According to DFT (PBEsol), LN-type zinc metastannate has a binding energy of a hydrogen-like donor of 11.6 meV, an orbital radius of a hydrogen-like donor of 38.3 Å and a static permittivity that screens a point charge of 16.3.